Ni-terminated (100) surface of δ-phase Ni<sub>2</sub>Si with adsorbed O atoms (lattice axes b < a < c), A = 1.05 nm²; RPBE//rev-vdW-DF2 (remark: not checked against measurements; the surface itself rearranges; may be far too high, as forms that rebuild the surface were set aside); adsorbate formation energy averaged over the layer, 12.4 nm⁻², with the chemical potential set by O<sub>2</sub>(g) -1.97 eV; adsorbate formation energy averaged over the layer, 13.4 nm⁻², with the chemical potential set by O<sub>2</sub>(g) -1.91 eV
gaseous tris(acetylacetonato)iridium (Ir(acac)3), C atom (bonded to O and 2 C; one of 6 alike), free molecule; r2SCAN ΔSCF on r2SCAN+rVV10 geometries (remark: its lab check passed, but lacked some of these elements); C 1s core ionization energy (vacuum-level reference, calibrated using one measured peak) 291.52 eV; C 1s CLS relative to C coordinated to 4 H in an isolated CH<sub>4</sub> molecule 0.68 eV; C 1s binding-energy shift excluding final-state relaxation, relative to C coordinated to 4 H in gaseous CH<sub>4</sub> 2.65 eV; final-state contribution to the C 1s core-level shift relative to C bonded to 4 H in gas-phase CH<sub>4</sub> -1.97 eV
the aqueous cleavage of the Si-O bond of Si(OSiH3)3-OSiH3 (a cluster model of SiO2) by HF, 3 further explicit waters, etchant at 1 mol/L, associative path; ωB97M-V/SMD//B3LYP-D4 (remark: this method missed its lab check); gas-phase electronic energy component of the Gibbs free energy of activation at 25 °C 17.8 kJ/mol; continuum solvation correction ΔΔG_solv to the free-energy barrier at 25 °C -28.0 kJ/mol; contribution of the zero-point energy change to the free energy of activation at 25 °C 10.3 kJ/mol; thermal enthalpy correction to ΔG‡ (excluding ZPE) at 25 °C -4.7 kJ/mol; activation entropy term −TΔS‡ at 25 °C 69.7 kJ/mol
OH-terminated α-cristobalite SiO<sub>2</sub>(101), 4.9 single SiOH/nm², reaction O-AlEt2* + H2O → O-AlEt(OH)* + C2H6 (co-reactant's ligand exchange; following O-H* + AlEt3 → O-AlEt2* + C2H6; the grafted Al is bonded to one O and one OH of the surface), surface supercell of 1.63 nm²; rev-vdW-DF2//r2SCAN+rVV10 (remark: r2SCAN+rVV10 missed its lab check on barriers); activation energy from the adsorbed state 0.65 eV; apparent barrier referenced to separated reactants -0.27 eV; reverse barrier height with respect to the products in their adsorbed state 1.08 eV
an O vacancy near the interface of HfO2/SiO2 on Si(001), 1.6 Å into the amorphous HfO2 from interface 2, the first interface of SiO2 with HfO2, at a site bonded to 3 Hf; DFT-HSE06 (remark: one site in one model; shallow levels aren't counted; the defect moves or rebonds away from this site; a lower structure may be missing); charge state of lowest formation energy over the whole Si band gap 2 e
gas-phase reaction GaMe2(nBu) → GaHMe2 + C4H8, C4H8: 1-butene; PBE0-D3(BJ) (remark: not checked against measurements); heat of reaction at 298 K (ΔH, negative if exothermic) 115.2 kJ/mol; reaction entropy at a temperature of 298 K and a pressure of 1 bar 168 J/(mol K)
OH-covered β-Ga<sub>2</sub>O<sub>3</sub>(010) (terminal hydroxyl density 5.8 nm⁻², bridging hydroxyl density 5.8 nm⁻²), Mo atom (in ClMoO2; bonded to 2 O and Cl, and to 3 O of the surface) of the adsorbed product of the step O-H* + MoO2Cl2 → O-MoO2Cl* + HCl, adsorption density 0.73 nm⁻²; PBEsol ΔSCF on r2SCAN+rVV10 geometries (remark: its lab check passed, but had no case like this; its calibration, in a metal, may not carry over; the product may have lower forms; less sure, as electrons probably drifted into a level that the hole pulls down; functionals disagree widely; less sure for a transition metal in a compound); binding energy E<sub>b</sub> of the molybdenum 3d5/2 level with respect to the vacuum level of the surface without adsorbates (calibrated to one measured line) 237.25 eV
CH<sub>3</sub>NHCCH<sub>2</sub>* → CH<sub>2</sub>CNHCH<sub>2</sub>* + H* on Co(0001); rev-vdW-DF2; C-H bond length in the transition state (breaking bond) 1.50 angstrom; magnitude of the imaginary vibrational wavenumber at the saddle point, slab kept rigid 938 cm^-1; net QTAIM charge on the adsorbate in the transition state -0.58 e; ZPE difference between transition state and initial state -0.16 eV
a-InGaZnO<sub>4</sub> with surface OH (rearranged structure) after OH → Br exchange at 5.2 sites/nm², removal of one surface atom as ZnBr2(g), cell area 1.16 nm²; HSE06//r2SCAN+rVV10 (remark: not checked against measurements; a rebuilt layer, which a real surface needn't reach; an upper bound; one patch of a glass that a learned potential made); lowest removal energy found among the sites, with any ligands supplied by the surface 1.99 eV
asymmetric (-5 -3 -2)/(1 -3 6) interface between MnP-type RhSi grains misoriented by 81°; PBEsol + Landauer transport (remark: the same calculation in r2SCAN missed its lab check on pure metals' clean boundaries; may not be converged); area-specific resistance 5.69 fΩ m²; average probability that an electron coming from the (-5 -3 -2) grain is reflected 64.3 %; average probability that an electron coming from the (1 -3 6) grain is reflected 67.3 %; specific Landauer conductance (per unit area) 0.1156 ×10¹⁵ S/m²
PtAl<sub>2</sub> (platinum dialuminide) in #225, C<sub>i</sub> diffusion; r2SCAN+rVV10 on rescaled r2SCAN geometries (remark: not checked against measurements; a lower, broken-up form of the interstitial isn't counted); E<sub>m</sub> (3D diffusion, without ZPE) 1.03 eV; migration energy E<sub>m</sub> for three-dimensional diffusion including r2SCAN ZPE 0.99 eV
CHC(CH)OH adsorbed on the Ni(111) surface; rev-vdW-DF2; shortest adsorbate-to-substrate C–Ni bond distance 1.89 angstrom; C-H bond length of the adsorbed species 1.11 angstrom; C–C bond length in the adsorbate 1.43 angstrom; C-O bond length of the adsorbed species 1.36 angstrom; O-H bond length of the adsorbed species 0.98 angstrom
In in place of one Si atom 4.1 Å below the Si-terminated NbSi2(10-12) surface; RPBE on rescaled rev-vdW-DF2 geometries (remark: the same calculation in rev-vdW-DF2 missed its lab check on pure metals); substitution energy E<sub>sub</sub> with InH<sub>3</sub> gas minus 3/2 H<sub>2</sub> as the In reservoir and solid Si as the Si reservoir 0.30 eV
electron-impact ion-pair formation from gas-phase SiH(OH)<sub>3</sub> giving Si(OH)<sub>3</sub>⁺ and H⁻; ωB97M-V//ωB97X-D3(BJ) (remark: not checked against measurements); thermodynamic threshold (T = 0 K) 9.99 eV
amorphous In-Ga-Zn oxide (In:Ga:Zn = 2:1:1), In atom (with a share of the trapped electrons; neighbours O at 2.07, 2.16 and 2.28 Å; nearest metal In at 3.08 Å; 2.8 Å from the defect) at an O vacancy holding one H (charge -1; as H on metal; the missing O was bonded to 3 In and 1 Zn; nearest metals Zn at 1.8 Å, In at 2.2 Å, In at 2.7 Å, In at 2.8 Å and In at 3.4 Å); r2SCAN ΔSCF (remark: not checked against measurements; a learned potential made the glass; it may ionize in a larger cell; metals trap two of the electrons, and in HSE06 such forms are almost never as stable as charge +1; without the cell's charged background, about 0.2 eV higher per unit of positive charge); In 3d binding energy relative to the average for indium in the defect-free film -0.60 eV
Si dangling orbital (•Si≡Ge2O) in the near-interface region of HfO<sub>2</sub>/SiO<sub>2</sub> on (001)-oriented Si<sub>0.75</sub>Ge<sub>0.25</sub> strained to the Si lattice, 0.4 Å into the Si0.75Ge0.25 from interface 4, the lower (001) face of Si0.75Ge0.25 against SiO2, total charge 0, reaction: among the atoms of Si-Cl + H2O, a step that breaks Si-Cl and forms Si-O, Hf-Cl and Cl-H; RPBE + transition-state theory with a kT/h prefactor (remark: one path at one site in one model; a more direct path may be much lower; not checked against measurements); log10(k<sub>rev</sub>/s⁻¹) with zero-point energy correction at 125 °C -2.7; log10(k<sub>rev</sub>/s⁻¹) with zero-point energy correction at 400 °C 3.9
gas-phase reaction Si(CH3)3(OCH3) + SiF(OSiH3)3 → SiF(CH3)3 + Si(OCH3)(OSiH3)3, second reactant: a molecular model of a fluoride; surface modeled: silica; transition-state theory with Eckart tunneling on ωB97M-V//ωB97X-D3(BJ) (remark: not checked against measurements); decadic logarithm of the fraction of reactive collisions in the infinite-pressure limit at 100 °C -20.0; decadic logarithm of the fraction of reactive collisions in the infinite-pressure limit at 200 °C -17.4; decadic logarithm of the fraction of reactive collisions in the infinite-pressure limit at 300 °C -15.7; decadic logarithm of the fraction of reactive collisions in the infinite-pressure limit at 400 °C -14.5
gaseous NbI4, 10 Pa diluted in 100 Pa N<sub>2</sub>; unimolecular rate theory on CCSD(T)//PBE0-D3(BJ) (remark: the same calculation in ωB97M-V missed its lab check on main-group rates); log10 of an upper bound on the total one-step unimolecular decomposition rate in s⁻¹ at 100 °C -21.2; log10 of an upper bound on the total one-step unimolecular decomposition rate in s⁻¹ at 200 °C -13.7; log10 of an upper bound on the total one-step unimolecular decomposition rate in s⁻¹ at 300 °C -9.0; log10 of an upper bound on the total one-step unimolecular decomposition rate in s⁻¹ at 400 °C -5.8; lower bound on decomposition temperature T<sub>dec</sub>, defined by a total one-step unimolecular rate of 0.01 s⁻¹ 585 °C
CO2 adsorbed on Ir(111) precovered with 13.6 F per nm², 1.03 nm² cell; rev-vdW-DF2; shortest adsorbate-to-substrate O–Ir bond distance 2.14 angstrom; longest oxygen-carbon bond length in the adsorbate 1.19 angstrom
amorphous Si<sub>3</sub>N<sub>4</sub> surface with 4.3 NH<sub>2</sub> nm⁻² and 4.3 NH nm⁻², tricarbonyl(trimethylenemethane)ruthenium adsorbed on a full inhibitor layer of benzotriazole (bound by benzotriazole + NH2* → C6H4N3* + NH3; 3.4 per nm²), supercell area of 1.16 nm²; ωB97M-V//r2SCAN+rVV10 (remark: not checked against measurements; one patch of a glass that a learned potential made; the slab has a lower form); molecular adsorption energy, E(surface + molecule) − E(surface) − E(molecule) -0.68 eV
body-centered cubic columbium, substitutional Sb; DFT-PBEsol (remark: this method makes the host too soft in shear; this method missed its lab check); change in defect formation energy at -1.5% volumetric strain under hydrostatic deformation 41 meV; change in defect formation energy at +1.5% volumetric strain under hydrostatic deformation -40 meV; strain-induced change in formation energy, (110) biaxial strain of -2% 49 meV; strain-induced change in formation energy, (110) biaxial strain of +2% 5 meV; change in defect formation energy at -1% strain under uniaxial stress along [100] 7 meV; change in defect formation energy at +1% strain under uniaxial stress along [100] -10 meV
atomic H adsorbed on diamond(111), with one H on each top C atom, coverage 1.14 per nm²; r2SCAN+rVV10; net charge of the adsorbed species by Bader partitioning -0.07 e; vacuum energy level shift on adsorption 0.26 eV; adsorbate spin magnetic moment from Hirshfeld partitioning (absolute value) 0.73 μB
CH<sub>4</sub> adsorbed on the Rh(211) surface; rev-vdW-DF2; adsorption-induced change in zero-point energy 0.01 eV; net charge of the adsorbed species by Bader analysis 0.03 e; work function shift on adsorption at 1 adsorbate per 1.07 nm² -0.41 eV; maximum harmonic vibrational wavenumber of the adsorbate 3070 cm^-1
CH<sub>3</sub>CH(CH<sub>3</sub>)NC(CH<sub>3</sub>)O* → CH<sub>3</sub>C(CH<sub>3</sub>)NC(CH<sub>3</sub>)O* + H* on Cu(111); harmonic transition-state theory on r2SCAN+rVV10//rev-vdW-DF2 (remark: the same calculation in rev-vdW-DF2 missed its lab check on barriers); log10(k<sub>1</sub>/s⁻¹), forward step, T = 200 °C 0.2; log10(k<sub>1</sub>/s⁻¹), forward step, T = 300 °C 2.5; log10(k<sub>1</sub>/s⁻¹), forward step, T = 400 °C 4.1; log10 of the site-normalized backward rate constant in s⁻¹ at unit coverages, 300 °C 8.5
(0001) surface of rhenium carrying 3.8 F per nm² on the terrace, etch step *ReF3 + *F → ReF4(g) (the Re is an adatom, and takes F from the terrace), cell area 1.05 nm²; r2SCAN+rVV10 (remark: not checked against measurements; the open-shell product is less sure); overall reaction energy to the desorbed products 4.33 eV; desorption energy of the gaseous product from its lowest adsorbed form found 4.13 eV
freestanding HfO<sub>2</sub> membrane with (101) faces and 8 cation layers, derived from the polar oIII polymorph (Pca2_1), polar axis along c, 2 O per surface replaced by 2 F each, per 36 Å² cell; r2SCAN+rVV10 (remark: not checked against measurements; includes the effect of the field from its faces' net charge; it may have no barrier to the lower form; only metastable); excess normal force per unit width per face along the 5.01 Å cell edge (positive in tension) -2.08 N/m; excess in-plane normal force per unit width per face perpendicular to the 5.01 Å cell edge (positive in tension) -1.45 N/m; excess shear stress abs(σ<sub>12</sub>) per slab surface (axis 1 along the 5.01 Å lattice vector) 0.13 N/m
the aqueous cleavage of the Si-Cl bond of Si(OSiH3)2(OH)-Cl (a cluster model of SiO2 with leftover Cl) by water, 3 further explicit waters, in pure water, associative path; r2SCAN-D4/SMD//B3LYP-D4 (remark: this method missed its lab check); largest free energy barrier at 25 °C measured from the reactants or any preceding minimum 42.2 kJ/mol; log10(k<sub>Eyring</sub>/s⁻¹) per bond at 25 °C in pure water 5.4
amorphous Al<sub>2</sub>O<sub>3</sub> with 7.2 OH/nm², reaction O-H* + CoCp2 → O-Co(C5H5)* + CpH (CoCp2 = bis(cyclopentadienyl)cobalt), supercell area of 1.11 nm²; rev-vdW-DF2//r2SCAN+rVV10 (remark: not checked against measurements; one patch of a glass that a learned potential made; the slab has a lower form); reaction energy to the adsorbed products, relative to the separated reactants 0.12 eV
polar orthorhombic (Pca21) ZrO2 with Si on 6.25% of the cation sites, (111) film at -1% biaxial strain, one quasi-random Zr30Si2O64 cell; r2SCAN+rVV10; cell volume divided by the number of cation sites 33.48 Å3; mean polar shift of the anions from ideal fluorite positions 0.220 angstrom; average in-plane normal stress, (σ<sub>1</sub> + σ<sub>2</sub>)/2, tension positive -3.9 GPa
an isolated pair of neutral Pb and Bi atoms, lowest electronic state found, classical scattering by the repulsive part of the potential, Pb striking Bi at rest, by laboratory energy; scalar-relativistic r2SCAN (remark: not checked against measurements); stopping cross section due to elastic nuclear collisions at 199 eV 642 eV Å²; stopping cross section due to elastic nuclear collisions at 597 eV 1290 eV Å²; stopping cross section due to elastic nuclear collisions at 1991 eV 2580 eV Å²; stopping cross section due to elastic nuclear collisions at 5974 eV 4420 eV Å²
NiLuB<sub>4</sub> in #55, r2SCAN-optimized geometry with lattice parameters c < a < b; LAK; specific Sharvin conductance, (001) plane 0.587 ×10¹⁵ S/m²; specific Sharvin conductance, (100) plane 0.416 ×10¹⁵ S/m²; specific Sharvin conductance, (010) plane 0.300 ×10¹⁵ S/m²; specific Sharvin conductance, (110) plane 0.387 ×10¹⁵ S/m²; specific Sharvin conductance, (101) plane 0.551 ×10¹⁵ S/m²; specific Sharvin conductance, (011) plane 0.573 ×10¹⁵ S/m²
amorphous In-Zn-O with In:Zn = 1:3, Zn atom (bonded to 4 O; 2.92 Å from the defect) at an O vacancy (charge +2; the missing O was bonded to 2 In and 1 Zn; nearest metals In at 2.3 Å, Zn at 2.3 Å, In at 2.7 Å, Zn at 2.8 Å and Zn at 2.9 Å); DFT-r2SCAN (remark: such values missed their lab check; a learned potential made the glass); ⁶⁷Zn C_Q -23.2 MHz; quadrupole asymmetry parameter η 0.66